Relaxed structures from a DFT study of interstitial H near the interface of Si2N2O on Si(001)

They can include metastable forms and reference structures, such as a clean host or a free molecule. Learned potentials proposed many of the starting structures, and made any amorphous part.

A periodic cell (H9N50O25Si161, charge +1), relaxed in r2SCAN:
245
Lattice="11.5491 0 0 0 11.5491 0 -0.0578 0.2343 28.0609" pbc="T T T"
O 7.356 7.526 0.107
N 11.266 0.204 0.168
N 3.662 4.033 0.537
Si 9.483 3.93 0.743
Si 6.511 11.548 0.686
Si 1.373 0.23 0.778
Si 5.906 7.723 0.887
Si 1.326 7.754 0.906
Si 9.654 0.109 1.009
Si 10.453 7.835 0.998
Si 5.287 3.953 1.063
Si 2.085 4.159 1.183
Si 1.89 9.785 2.029
Si 5.838 1.905 2.093
Si 9.621 5.903 2.102
Si 5.963 9.72 2.121
Si 1.767 2.064 2.227
Si 9.538 2.082 2.257
Si 5.71 5.881 2.307
Si 9.741 9.692 2.275
Si 1.843 6.047 2.443
Si 3.83 1.937 3.442
Si 3.891 9.774 3.379
Si 7.714 5.899 3.543
Si 7.639 2.025 3.601
Si 11.459 2.051 3.637
Si 7.782 9.654 3.598
Si 0.091 9.763 3.62
Si 11.432 5.83 3.666
Si 3.822 5.956 3.682
Si 3.838 3.899 4.847
Si 3.835 0.075 4.866
Si 7.711 0.072 4.923
Si 7.691 3.966 4.915
Si 3.864 7.915 4.923
Si -0.009 0.116 4.98
Si 11.505 3.932 5.013
Si 7.713 7.771 4.982
Si 11.517 7.812 4.964
Si 5.746 3.953 6.242
Si 1.939 0.097 6.285
Si 5.76 0.083 6.252
Si 9.607 0.081 6.323
Si 1.942 3.911 6.26
Si 9.575 3.932 6.327
Si 1.928 7.81 6.286
Si 5.766 7.824 6.315
Si 9.618 7.804 6.359
Si 1.932 2.016 7.648
Si 5.765 2.028 7.608
Si 1.947 5.84 7.609
Si 5.738 5.853 7.637
Si 9.595 2.01 7.675
Si 9.609 5.846 7.684
Si 1.91 9.728 7.658
Si 5.764 9.75 7.669
Si 9.597 9.73 7.711
Si -0.005 2.014 9
Si 3.854 2.036 8.995
Si 7.663 2.016 9.012
Si 0.024 5.81 8.985
Si 3.828 5.827 9.015
Si 7.663 5.836 9.017
Si 0 9.717 9.035
Si 3.836 9.734 9.027
Si 7.664 9.747 9.059
Si 0.016 7.734 10.32
Si 3.832 7.765 10.33
Si 7.656 7.772 10.346
Si -0.003 0.113 10.377
Si 3.843 0.141 10.373
Si 7.663 0.135 10.417
Si 0.005 3.909 10.402
Si 3.823 3.914 10.419
Si 7.669 3.91 10.413
Si 9.622 7.732 11.631
Si 9.621 0.112 11.731
Si 1.923 0.174 11.733
Si 5.731 7.728 11.701
Si 1.925 7.763 11.694
Si 5.732 0.135 11.78
Si 1.902 3.903 11.819
Si 5.741 3.885 11.792
Si 9.62 3.897 11.763
Si 9.631 9.655 12.945
Si 1.913 9.745 12.954
Si 5.703 9.676 12.984
Si 5.754 5.818 13.114
Si 1.927 5.875 13.115
Si 9.582 5.863 13.056
Si 9.662 1.985 13.181
Si 1.896 2.002 13.268
Si 5.726 2.015 13.26
Si 7.674 9.535 14.204
Si 3.779 9.691 14.337
Si 0.007 9.819 14.279
Si 11.498 5.988 14.39
Si 7.739 1.937 14.53
Si 3.855 5.798 14.507
Si 7.684 5.773 14.468
Si -0.027 2.036 14.695
Si 3.794 1.983 14.711
Si 7.664 11.362 15.589
Si 7.603 7.741 15.735
Si 3.78 7.796 15.72
Si -0.014 7.992 15.67
Si 7.823 3.885 15.905
Si 0.002 4.184 15.85
Si 3.8 11.435 15.908
Si 11.442 11.485 15.94
Si 3.805 3.998 16.084
Si 9.562 8.212 16.907
Si 5.849 10.674 16.882
Si 1.862 7.854 17.085
Si 5.65 8.159 17.065
Si 5.891 3.665 17.215
Si 9.369 11.111 17.161
Si 9.739 4.41 17.324
Si 1.799 4.629 17.327
Si 1.829 11.087 17.252
O 9.292 1.001 18
N 1.701 6.288 18.039
N 1.914 9.433 17.992
N 9.104 9.583 18.054
N 6.076 2.182 18.254
H 10.081 3.344 18.292
O 5.305 7.252 18.442
O 1.488 3.492 18.502
Si 9.772 6.57 18.461
N 1.928 0.638 18.609
N 6.291 4.68 18.628
Si 6.148 0.481 18.701
N 8.263 7.144 19.096
Si 1.723 2.181 19.41
Si 5.492 5.962 19.429
Si 8.838 1.448 19.475
Si 6.631 3.247 19.495
Si 8.3 8.841 19.47
N 11.029 7.028 19.65
N 4.851 11.193 19.587
Si 3.315 0.327 19.705
Si 1.125 6.54 19.684
Si 1.665 9.443 19.693
N 7.487 0.466 19.863
H 7.917 6.662 19.92
O 6.815 9.37 19.948
N 3.362 2.033 19.977
N 8.233 3.006 19.963
N 4.108 5.112 20.041
O 0.09 9.649 20.049
N 2.109 7.896 20.354
O 10.101 1.151 20.454
N 2.532 10.619 20.627
Si 4.116 3.386 20.676
Si 10.851 8.386 20.717
Si 5.497 9.998 20.737
O 5.709 3.091 20.845
N 1.352 5.292 20.794
O 6.267 6.461 20.833
N 0.798 2.455 20.947
N 9.235 8.789 20.935
Si 3.002 5.443 21.285
N 4.721 8.579 21.446
Si 7.464 0.326 21.573
Si 10.82 2.06 21.581
Si 8.408 3.26 21.673
O 10.024 3.485 21.798
Si 1.334 3.875 21.766
Si 3.07 8.12 21.816
N 3.055 3.828 21.922
N 5.991 11.136 21.976
H 7.675 4.436 22.123
Si 5.914 7.444 22.101
O -0.026 8.158 22.187
Si 2.42 10.773 22.296
N 8.677 10.969 22.341
N 8 1.766 22.481
N 3.048 6.571 22.543
Si 8.68 9.282 22.466
N 7.175 8.454 22.747
O 1.062 11.45 22.83
O 3.578 11.738 22.799
N 2.571 9.25 23.004
Si 5.127 0.329 23.224
N 10.697 1.413 23.224
H 6.022 2.562 23.288
Si 9.07 0.709 23.409
N 5.152 2.054 23.356
N 0.804 4.164 23.412
N 5.398 6.378 23.469
Si 11.093 8.048 23.743
H 6.823 8.745 23.659
Si 0.725 1.091 23.855
O 7.958 6.047 23.891
N 9.731 9.11 23.899
Si 3.8 6.004 24.004
N 10.541 6.468 23.958
N 2.172 2.049 24.243
Si 3.885 2.658 24.281
Si 11.29 5.03 24.351
N 3.484 4.34 24.495
Si 6.533 5.958 24.627
Si 2.166 9.326 24.66
Si 1.845 3.853 24.807
N 5.455 11.35 24.804
Si 9.215 5.931 24.855
N 0.869 8.159 24.855
H 1.676 10.647 24.916
N 8.487 11.563 24.911
N 9.872 4.335 25.029
H 5.467 10.375 25.067
O 6.528 4.456 25.237
Si 9.187 10.027 25.251
N 3.25 6.822 25.412
O 0.594 0.752 25.503
N 0.867 5.353 25.734
O 6.443 7.102 25.791
O 3.378 9.33 25.801
N 4.001 1.927 25.897
Si 1.55 6.926 25.854
Si 5.371 0.942 26.084
O 8.074 9.185 26.089
Si 2.314 1.626 26.162
N 6.801 1.959 26.163
O 10.438 10.481 26.202
N 9.768 1.731 26.299
N 1.502 3.112 26.347
O 8.929 6.683 26.266
Si 8.207 0.987 26.372
Si 9.766 3.427 26.464
Si 10.907 0.459 26.565
Si 6.871 3.625 26.62
Si 7.704 7.707 26.617
Si 3.53 7.963 26.693
Si 0.82 4.332 27.312
N 8.376 3.872 27.367
N 1.964 7.596 27.397
O 2.227 0.632 27.456
O 5.421 11.631 27.471
H 3.614 3.968 27.627
O 5.825 4.272 27.616
N 10.782 4.015 27.708
H 9.984 8.227 27.65
O 4.701 8.052 27.766
N 8.116 0.305 28.003

A periodic cell (H9N50O25Si161, net moment 1 μB), relaxed in r2SCAN:
245
Lattice="11.5491 0 0 0 11.5491 0 -0.0578 0.2343 28.0609" pbc="T T T"
O 7.357 7.525 0.105
N 11.267 0.205 0.166
N 3.662 4.045 0.521
Si 9.482 3.932 0.749
Si 6.518 11.549 0.695
Si 1.373 0.228 0.785
Si 5.908 7.722 0.894
Si 1.325 7.754 0.907
Si 9.656 0.111 1.015
Si 10.458 7.834 1.001
Si 5.283 3.949 1.062
Si 2.092 4.16 1.186
Si 1.891 9.784 2.03
Si 5.836 1.905 2.091
Si 9.629 5.902 2.1
Si 5.962 9.721 2.12
Si 1.771 2.065 2.227
Si 9.543 2.085 2.256
Si 5.716 5.874 2.305
Si 9.739 9.692 2.276
Si 1.846 6.049 2.443
Si 3.832 1.943 3.443
Si 3.894 9.772 3.374
Si 7.719 5.902 3.537
Si 7.64 2.028 3.595
Si 11.462 2.05 3.632
Si 7.782 9.659 3.596
Si 0.091 9.763 3.62
Si 11.435 5.835 3.665
Si 3.827 5.958 3.682
Si 3.838 0.074 4.864
Si 7.711 0.076 4.923
Si 3.838 3.901 4.852
Si 7.692 3.97 4.912
Si 3.869 7.918 4.926
Si -0.006 0.118 4.981
Si 11.507 3.933 5.012
Si 7.714 7.773 4.982
Si 11.521 7.812 4.969
Si 5.75 3.955 6.243
Si 1.943 0.098 6.286
Si 5.761 0.086 6.253
Si 9.608 0.085 6.321
Si 1.941 3.915 6.264
Si 9.577 3.934 6.326
Si 1.933 7.811 6.289
Si 5.769 7.825 6.318
Si 9.619 7.806 6.359
Si 1.933 2.018 7.648
Si 5.766 2.029 7.607
Si 1.946 5.844 7.611
Si 5.742 5.855 7.636
Si 9.598 2.013 7.673
Si 9.61 5.849 7.681
Si 1.916 9.73 7.656
Si 9.6 9.733 7.706
Si 5.767 9.751 7.667
Si -0.003 2.016 9.002
Si 3.856 2.039 8.995
Si 7.666 2.018 9.012
Si 0.023 5.815 8.987
Si 3.83 5.828 9.014
Si 7.665 5.836 9.017
Si 0.003 9.721 9.032
Si 3.84 9.736 9.027
Si 7.668 9.747 9.056
Si 0.017 7.74 10.322
Si 3.835 7.767 10.331
Si 7.66 7.774 10.347
Si 0 0.114 10.378
Si 3.846 0.142 10.373
Si 7.667 0.134 10.416
Si 0.007 3.913 10.403
Si 3.825 3.916 10.421
Si 7.672 3.912 10.414
Si 9.624 7.735 11.633
Si 9.624 0.114 11.73
Si 1.927 0.176 11.733
Si 5.734 7.728 11.7
Si 1.928 7.766 11.694
Si 5.737 0.137 11.777
Si 1.904 3.905 11.817
Si 5.744 3.885 11.79
Si 9.623 3.897 11.763
Si 9.633 9.658 12.947
Si 1.916 9.748 12.954
Si 5.706 9.677 12.983
Si 5.757 5.818 13.112
Si 1.931 5.876 13.114
Si 9.586 5.863 13.056
Si 9.666 1.987 13.181
Si 1.899 2.005 13.267
Si 5.729 2.016 13.257
Si 7.675 9.538 14.207
Si 3.783 9.692 14.339
Si 0.009 9.819 14.28
Si 11.504 5.987 14.392
Si 7.742 1.939 14.531
Si 3.859 5.798 14.509
Si 7.688 5.774 14.469
Si -0.024 2.036 14.697
Si 3.798 1.984 14.712
Si 7.666 11.367 15.591
Si 7.604 7.742 15.735
Si 3.785 7.797 15.721
Si -0.01 7.99 15.669
Si 7.827 3.887 15.905
Si 0.007 4.181 15.852
Si 3.804 11.439 15.909
Si 11.445 11.485 15.941
Si 3.809 3.999 16.084
Si 9.566 8.213 16.905
Si 5.851 10.673 16.881
Si 1.866 7.854 17.083
Si 5.653 8.161 17.066
Si 5.894 3.663 17.212
Si 1.833 11.087 17.25
Si 9.372 11.111 17.158
Si 9.744 4.411 17.322
Si 1.805 4.629 17.324
O 9.296 1 18.003
N 1.705 6.288 18.042
N 1.919 9.433 17.995
N 9.106 9.584 18.057
N 6.078 2.18 18.257
H 10.082 3.35 18.297
O 5.308 7.251 18.445
O 1.497 3.495 18.507
Si 9.775 6.571 18.458
N 1.932 0.637 18.611
N 6.294 4.678 18.63
Si 6.151 0.478 18.7
N 8.267 7.144 19.098
Si 1.728 2.181 19.41
Si 5.496 5.96 19.428
Si 8.84 1.446 19.476
Si 6.633 3.246 19.495
Si 8.304 8.841 19.469
N 4.854 11.193 19.591
Si 3.318 0.326 19.706
Si 1.128 6.539 19.683
N 11.032 7.028 19.652
Si 1.668 9.442 19.693
N 7.489 0.464 19.865
H 7.922 6.662 19.922
N 3.365 2.031 19.982
N 8.234 3.004 19.965
N 4.112 5.11 20.042
O 6.82 9.368 19.956
O 0.094 9.649 20.052
N 2.112 7.896 20.356
O 10.103 1.15 20.456
N 2.535 10.617 20.629
Si 4.119 3.385 20.677
Si 10.854 8.386 20.717
Si 5.5 9.998 20.738
O 5.712 3.091 20.847
N 1.354 5.292 20.795
O 6.269 6.46 20.834
N 0.801 2.455 20.948
N 9.239 8.789 20.936
Si 3.005 5.442 21.284
N 4.724 8.579 21.448
Si 7.467 0.325 21.574
Si 10.823 2.059 21.583
Si 8.409 3.257 21.674
O 10.025 3.483 21.799
Si 1.337 3.875 21.768
Si 3.073 8.119 21.817
N 3.057 3.828 21.921
N 5.995 11.135 21.979
H 7.678 4.433 22.125
Si 5.917 7.443 22.102
O -0.023 8.159 22.189
Si 2.423 10.772 22.297
N 8.681 10.969 22.34
N 8.002 1.764 22.483
N 3.052 6.57 22.543
Si 8.683 9.281 22.466
N 7.181 8.45 22.75
O 1.066 11.45 22.831
O 3.581 11.738 22.798
N 2.574 9.249 23.006
Si 5.13 0.329 23.225
N 10.701 1.411 23.224
H 6.024 2.56 23.306
Si 9.074 0.708 23.411
N 5.151 2.055 23.353
N 0.806 4.164 23.412
N 5.402 6.376 23.468
Si 11.096 8.047 23.744
H 6.842 8.718 23.674
Si 0.729 1.091 23.857
O 7.961 6.044 23.889
N 9.734 9.109 23.899
Si 3.803 6.002 24.005
N 10.543 6.468 23.957
N 2.173 2.051 24.24
Si 3.884 2.655 24.282
Si 11.293 5.031 24.352
N 3.486 4.339 24.495
Si 6.536 5.956 24.627
Si 2.168 9.324 24.663
Si 1.846 3.854 24.811
N 5.458 11.351 24.804
Si 9.218 5.929 24.854
N 0.872 8.157 24.855
H 1.677 10.645 24.915
N 8.488 11.561 24.91
N 9.876 4.335 25.025
H 5.502 10.377 25.062
O 6.528 4.454 25.234
Si 9.19 10.027 25.252
N 3.254 6.823 25.41
O 0.597 0.751 25.503
N 0.872 5.351 25.731
O 6.449 7.103 25.786
O 3.38 9.329 25.801
N 4.002 1.922 25.896
Si 1.555 6.924 25.856
Si 5.376 0.94 26.088
O 8.075 9.184 26.085
Si 2.316 1.625 26.169
N 6.804 1.958 26.156
O 10.443 10.482 26.197
N 9.771 1.731 26.289
N 1.503 3.11 26.347
O 8.932 6.683 26.263
Si 8.211 0.987 26.374
Si 9.767 3.427 26.463
Si 10.909 0.46 26.567
Si 6.873 3.622 26.619
Si 7.708 7.706 26.62
Si 3.534 7.962 26.696
Si 0.822 4.329 27.32
N 8.378 3.873 27.36
N 1.969 7.594 27.396
O 2.227 0.629 27.458
O 5.431 11.631 27.471
H 3.615 4 27.606
O 5.823 4.264 27.612
N 10.781 4.015 27.705
H 9.982 8.23 27.655
O 4.708 8.051 27.761
N 8.122 0.306 27.999

A periodic cell (H9N50O25Si161, net moment 1 μB), relaxed in r2SCAN:
245
Lattice="11.5491 0 0 0 11.5491 0 -0.0578 0.2343 28.0609" pbc="T T T"
O 7.354 7.485 0.102
N 11.33 0.231 0.166
N 3.515 3.47 0.218
Si 9.475 3.918 0.729
Si 6.548 11.456 0.672
Si 1.366 0.304 0.924
Si 5.895 7.627 0.877
Si 1.345 7.768 0.906
Si 9.695 0.098 0.988
Si 5.2 3.682 1.045
Si 10.469 7.813 0.993
Si 2.015 4.055 1.159
Si 5.803 1.741 2.13
Si 9.628 5.876 2.081
Si 5.954 9.638 2.103
Si 1.895 9.792 2.053
Si 9.526 2.07 2.24
Si 5.628 5.723 2.222
Si 9.751 9.678 2.258
Si 1.704 2.079 2.401
Si 1.914 6.008 2.384
Si 3.9 9.755 3.38
Si 3.814 1.931 3.504
Si 7.67 5.835 3.467
Si 7.63 1.993 3.592
Si 11.465 5.797 3.612
Si 7.782 9.625 3.574
Si 0.087 9.752 3.625
Si 11.371 2.069 3.72
Si 3.834 5.929 3.695
Si 3.83 0.04 4.894
Si 3.833 3.89 4.886
Si 7.672 3.946 4.901
Si 7.689 7.72 4.936
Si 11.533 7.779 4.941
Si 3.87 7.901 4.926
Si 7.699 11.587 4.915
Si 11.524 0.097 5.002
Si 11.479 3.96 5.051
Si 1.928 0.078 6.302
Si 5.76 0.066 6.263
Si 9.587 0.061 6.329
Si 1.926 3.904 6.282
Si 5.748 3.945 6.259
Si 9.544 3.941 6.34
Si 1.93 7.792 6.283
Si 5.771 7.808 6.312
Si 9.607 7.766 6.318
Si 5.762 2.014 7.613
Si 1.938 5.835 7.621
Si 5.74 5.848 7.644
Si 1.923 2.003 7.657
Si 9.585 2.002 7.669
Si 9.59 5.847 7.693
Si 1.904 9.707 7.66
Si 5.763 9.73 7.669
Si 9.585 9.693 7.687
Si -0.017 2.006 9.002
Si 3.85 2.029 8.998
Si 7.66 2.011 9.016
Si 0.011 5.808 8.99
Si 3.825 5.823 9.019
Si 7.654 5.838 9.032
Si -0.014 9.699 9.027
Si 3.833 9.723 9.026
Si 7.663 9.73 9.055
Si 0.006 7.73 10.329
Si 3.829 7.761 10.336
Si -0.013 0.1 10.37
Si 3.839 0.133 10.372
Si 7.662 0.124 10.412
Si -0.002 3.905 10.403
Si 3.82 3.91 10.422
Si 7.665 3.906 10.417
Si 7.65 7.771 10.36
Si 9.616 7.733 11.64
Si 9.617 0.11 11.73
Si 1.917 0.171 11.727
Si 5.726 7.729 11.709
Si 1.92 7.764 11.697
Si 5.731 0.133 11.775
Si 1.897 3.903 11.818
Si 5.738 3.884 11.795
Si 9.615 3.896 11.766
Si 9.626 9.659 12.95
Si 1.909 9.747 12.955
Si 5.699 9.68 12.987
Si 5.752 5.819 13.117
Si 1.925 5.876 13.116
Si 9.578 5.862 13.06
Si 9.66 1.985 13.181
Si 1.892 2.002 13.266
Si 5.724 2.014 13.259
Si 7.669 9.544 14.208
Si 3.776 9.701 14.34
Si 0.003 9.827 14.28
Si 11.496 5.992 14.391
Si 7.737 1.941 14.531
Si 3.855 5.804 14.511
Si 7.681 5.778 14.473
Si -0.03 2.041 14.695
Si 3.792 1.99 14.711
Si 7.662 11.37 15.595
Si 3.781 7.806 15.72
Si 7.601 7.75 15.735
Si -0.018 7.998 15.667
Si 7.825 3.889 15.907
Si 0.004 4.189 15.85
Si 3.799 11.446 15.91
Si 11.44 11.494 15.942
Si 3.809 4.006 16.086
Si 9.56 8.221 16.907
Si 5.847 10.691 16.891
Si 1.858 7.868 17.078
Si 5.652 8.177 17.064
Si 5.897 3.673 17.223
Si 9.368 11.118 17.166
Si 9.742 4.416 17.324
Si 1.802 4.644 17.322
Si 1.828 11.105 17.253
O 9.291 1.009 18.001
N 1.693 6.304 18.029
N 1.908 9.447 17.983
N 9.105 9.589 18.057
N 6.083 2.195 18.264
H 10.083 3.351 18.292
O 5.319 7.27 18.438
O 1.497 3.509 18.493
Si 9.77 6.579 18.46
N 1.931 0.658 18.604
N 6.307 4.694 18.627
Si 6.155 0.495 18.717
N 8.262 7.149 19.095
Si 1.728 2.203 19.412
Si 5.503 5.978 19.424
Si 8.849 1.458 19.481
Si 6.64 3.264 19.504
Si 8.301 8.845 19.476
N 11.023 7.045 19.644
N 4.857 11.21 19.601
Si 3.316 0.343 19.707
Si 1.117 6.556 19.676
Si 1.658 9.454 19.684
N 7.498 0.476 19.87
H 7.922 6.669 19.923
O 6.817 9.38 19.936
N 3.371 2.05 19.966
N 8.24 3.015 19.968
N 4.108 5.138 20.004
O 0.081 9.656 20.037
N 2.108 7.909 20.342
O 10.118 1.164 20.447
N 2.522 10.629 20.609
Si 4.117 3.412 20.661
Si 10.848 8.398 20.72
Si 5.508 10.006 20.74
O 5.709 3.12 20.847
N 1.339 5.312 20.779
O 6.27 6.47 20.837
N 0.804 2.484 20.932
N 9.229 8.784 20.945
Si 2.996 5.471 21.246
N 4.726 8.586 21.438
Si 7.489 0.333 21.584
Si 10.842 2.065 21.587
Si 8.428 3.263 21.681
O 10.04 3.493 21.789
Si 1.335 3.899 21.77
Si 3.073 8.127 21.809
N 3.054 3.875 21.88
N 6.022 11.129 21.983
H 7.689 4.436 22.126
Si 5.909 7.449 22.109
O -0.022 8.184 22.188
Si 2.416 10.774 22.281
N 8.707 10.975 22.337
N 8.029 1.768 22.487
N 3.044 6.578 22.525
Si 8.683 9.291 22.481
O 3.602 11.724 22.74
N 7.171 8.466 22.756
O 1.065 11.412 22.848
N 2.587 9.255 22.992
Si 5.131 0.315 23.212
N 10.744 1.42 23.213
Si 9.128 0.715 23.404
N 5.162 2.028 23.375
H 6.037 2.534 23.394
N 0.792 4.256 23.42
N 5.373 6.385 23.471
H 6.792 8.8 23.644
Si 11.095 8.069 23.745
Si 0.797 1.078 23.885
O 7.929 6.033 23.878
N 10.517 6.495 23.94
N 9.736 9.126 23.915
N 2.182 2.124 23.951
Si 3.769 5.971 23.991
Si 3.854 2.598 24.269
Si 11.301 5.092 24.407
N 3.482 4.307 24.454
Si 6.509 5.97 24.626
Si 2.187 9.352 24.646
Si 1.869 3.681 24.656
Si 9.198 5.937 24.829
N 0.879 8.199 24.845
N 5.413 11.343 24.807
N 8.516 11.566 24.902
N 9.863 4.347 25.014
H 1.763 10.683 24.962
H 5.248 10.392 25.108
O 6.49 4.479 25.264
Si 9.206 10.037 25.278
N 3.213 6.763 25.428
O 0.567 0.72 25.457
O 3.449 9.286 25.742
O 6.429 7.126 25.777
N 4.106 2.041 25.944
N 0.684 5.504 25.852
Si 1.51 6.969 25.875
Si 5.419 0.955 26.062
N 6.85 1.953 26.138
O 8.077 9.195 26.107
O 8.91 6.684 26.244
N 9.786 1.738 26.323
N 1.605 3.214 26.328
O 10.416 10.491 26.277
Si 8.25 0.978 26.364
Si 9.743 3.43 26.444
Si 10.972 0.478 26.544
Si 6.86 3.615 26.613
Si 7.699 7.712 26.608
Si 3.545 7.938 26.661
Si 2.884 2.341 27.069
Si 0.768 4.406 27.251
N 8.356 3.885 27.359
N 1.981 7.653 27.395
O 5.449 11.648 27.455
O 5.779 4.197 27.635
H 3.619 4.414 27.551
H 10.006 8.197 27.643
N 10.767 3.984 27.693
O 4.707 7.998 27.745
O 2.427 0.992 27.831
N 8.141 0.279 27.993

A periodic cell (H9N50O25Si161, charge -1), relaxed in r2SCAN:
245
Lattice="11.5491 0 0 0 11.5491 0 -0.0578 0.2343 28.0609" pbc="T T T"
O 7.378 7.526 0.107
N 11.285 0.225 0.178
N 3.43 3.099 0.362
H 4.016 5.319 0.605
Si 6.501 0.026 0.707
Si 9.465 3.923 0.734
Si 4.882 4.014 0.748
Si 1.35 0.262 0.887
Si 1.385 7.714 0.931
Si 5.922 7.66 0.903
Si 9.667 0.105 0.997
Si 10.497 7.799 1.014
Si 2.067 3.942 1.115
Si 5.777 2.014 1.994
Si 9.658 5.872 2.119
Si 5.971 9.693 2.102
Si 1.899 9.765 2.053
Si 5.763 5.735 2.229
Si 9.506 2.07 2.262
Si 1.982 5.907 2.348
Si 9.757 9.676 2.259
Si 1.671 2.029 2.396
Si 3.833 1.933 3.447
Si 3.912 9.762 3.383
Si 7.568 2.037 3.548
Si 7.729 5.881 3.534
Si 11.534 5.77 3.603
Si 7.789 9.646 3.582
Si 0.094 9.743 3.627
Si 11.361 2.034 3.732
Si 3.914 5.914 3.652
Si 3.843 0.07 4.865
Si 7.698 0.081 4.891
Si 3.858 3.884 4.857
Si 7.7 3.952 4.906
Si 0.006 7.762 4.927
Si 3.888 7.879 4.894
Si 11.517 0.079 5.016
Si 11.501 3.939 5.047
Si 7.734 7.758 4.966
Si 5.766 0.072 6.249
Si 5.764 3.941 6.247
Si 1.944 0.083 6.285
Si 9.579 0.064 6.33
Si 1.956 3.9 6.265
Si 9.567 3.935 6.343
Si 1.954 7.789 6.268
Si 5.784 7.81 6.301
Si 9.645 7.78 6.334
Si 1.942 2.004 7.65
Si 5.779 2.016 7.61
Si 1.954 5.831 7.61
Si 5.749 5.846 7.636
Si 1.921 9.709 7.649
Si 9.602 2.002 7.676
Si 9.606 5.846 7.693
Si 5.775 9.734 7.661
Si 9.602 9.705 7.703
Si 0.003 2.006 9.001
Si 3.865 2.028 8.995
Si 7.673 2.01 9.018
Si 0.029 5.808 8.986
Si 3.837 5.824 9.014
Si 7.665 5.837 9.028
Si 0.008 9.71 9.027
Si 3.846 9.725 9.021
Si 7.671 9.728 9.056
Si 0.021 7.732 10.322
Si 3.838 7.761 10.332
Si 0.007 0.105 10.375
Si 3.853 0.134 10.371
Si 7.675 0.123 10.413
Si 0.012 3.906 10.402
Si 3.832 3.91 10.419
Si 7.676 3.906 10.416
Si 7.658 7.769 10.359
Si 9.628 7.733 11.637
Si 9.631 0.109 11.731
Si 1.933 0.172 11.735
Si 5.734 7.729 11.71
Si 1.931 7.765 11.697
Si 5.743 0.132 11.78
Si 1.909 3.903 11.82
Si 5.748 3.885 11.796
Si 9.627 3.897 11.767
Si 1.919 9.746 12.96
Si 5.707 9.678 12.992
Si 9.638 9.658 12.952
Si 5.76 5.819 13.12
Si 1.934 5.878 13.119
Si 9.588 5.864 13.062
Si 9.67 1.985 13.184
Si 1.904 2.003 13.271
Si 5.733 2.014 13.262
Si 7.68 9.542 14.21
Si 3.784 9.699 14.346
Si 0.012 9.827 14.286
Si 11.505 5.994 14.395
Si 7.747 1.94 14.535
Si 3.863 5.805 14.514
Si 7.691 5.777 14.476
Si -0.021 2.042 14.699
Si 3.801 1.989 14.717
Si 7.668 11.366 15.598
Si 7.61 7.749 15.741
Si 3.786 7.805 15.728
Si -0.01 7.999 15.675
Si 7.83 3.889 15.913
Si 0.009 4.192 15.856
Si 3.805 11.443 15.918
Si 11.447 11.494 15.95
Si 3.814 4.008 16.092
Si 9.568 8.221 16.918
Si 5.854 10.691 16.899
Si 1.863 7.866 17.091
Si 5.659 8.174 17.07
Si 5.9 3.672 17.23
Si 9.371 11.119 17.173
Si 9.747 4.419 17.332
Si 1.806 4.644 17.335
Si 1.834 11.103 17.267
O 9.283 1.011 18.002
N 1.694 6.304 18.039
N 1.915 9.444 17.991
N 9.109 9.59 18.061
N 6.082 2.193 18.265
H 10.09 3.35 18.294
O 5.323 7.265 18.44
O 1.503 3.501 18.494
Si 9.777 6.581 18.475
N 1.932 0.655 18.614
N 6.309 4.694 18.63
Si 6.153 0.493 18.728
N 8.266 7.153 19.098
Si 1.73 2.202 19.427
Si 5.503 5.975 19.434
Si 8.847 1.458 19.488
Si 6.641 3.262 19.508
Si 8.305 8.848 19.488
N 4.856 11.203 19.604
Si 3.317 0.337 19.723
Si 1.12 6.552 19.695
N 11.025 7.043 19.658
Si 1.662 9.45 19.697
N 7.496 0.477 19.876
H 7.916 6.672 19.922
O 6.818 9.383 19.933
N 3.375 2.045 19.973
N 8.241 3.017 19.968
N 4.11 5.133 20.009
O 0.081 9.652 20.03
O 10.123 1.164 20.44
N 2.11 7.906 20.352
N 2.522 10.624 20.62
Si 4.119 3.405 20.675
Si 10.851 8.402 20.735
O 5.713 3.116 20.849
N 1.34 5.304 20.788
O 6.278 6.469 20.837
Si 5.511 10.001 20.754
N 0.804 2.483 20.936
N 9.231 8.788 20.952
Si 2.997 5.464 21.256
N 4.729 8.577 21.436
Si 7.484 0.336 21.595
Si 10.841 2.064 21.589
Si 8.427 3.266 21.687
O 10.04 3.493 21.78
Si 1.336 3.891 21.796
Si 3.079 8.118 21.826
N 3.054 3.868 21.883
N 6.017 11.133 21.987
H 7.693 4.444 22.128
Si 5.91 7.442 22.119
O -0.015 8.205 22.198
Si 2.414 10.765 22.298
N 8.704 10.979 22.34
N 8.027 1.772 22.486
N 3.054 6.569 22.533
Si 8.685 9.295 22.493
N 7.161 8.486 22.747
O 3.602 11.722 22.737
O 1.056 11.398 22.846
N 2.602 9.248 23.005
Si 5.128 0.315 23.229
N 10.737 1.417 23.206
Si 9.123 0.719 23.415
N 5.145 2.028 23.378
N 0.786 4.252 23.429
H 6.018 2.532 23.46
N 5.382 6.37 23.47
H 6.778 8.827 23.63
Si 11.109 8.085 23.764
Si 0.785 1.065 23.89
N 2.159 2.114 23.942
O 7.954 6.11 23.859
N 10.54 6.509 23.946
N 9.738 9.136 23.922
Si 3.775 5.951 24.011
Si 3.834 2.574 24.298
Si 11.307 5.099 24.423
N 3.47 4.29 24.454
Si 6.538 5.95 24.609
Si 1.854 3.665 24.685
Si 2.219 9.352 24.67
Si 9.209 5.965 24.827
N 5.421 11.335 24.815
N 0.892 8.215 24.863
N 8.506 11.579 24.907
N 9.853 4.368 25.017
H 1.826 10.701 24.957
H 5.266 10.381 25.114
O 6.613 4.429 25.159
Si 9.18 10.042 25.284
O 0.515 0.672 25.439
N 3.224 6.773 25.423
O 6.428 7.063 25.802
O 3.476 9.274 25.76
N 4.062 1.997 25.943
N 0.701 5.501 25.854
Si 1.528 6.968 25.886
Si 5.389 0.947 26.082
N 6.821 1.95 26.149
O 8.028 9.187 26.063
O 8.923 6.708 26.244
N 9.764 1.756 26.326
N 1.567 3.172 26.327
O 10.366 10.488 26.308
Si 8.227 0.993 26.382
Si 9.718 3.453 26.453
Si 10.939 0.48 26.555
Si 6.83 3.626 26.589
Si 7.686 7.707 26.608
Si 3.571 7.922 26.685
Si 2.866 2.304 27.127
Si 0.778 4.387 27.255
N 8.319 3.895 27.379
O 5.657 4.292 27.421
N 1.996 7.658 27.401
O 5.423 11.647 27.476
O 2.32 0.864 27.713
N 10.746 4.021 27.689
H 10.041 8.168 27.659
O 4.737 8.035 27.761
N 8.114 0.311 28.015
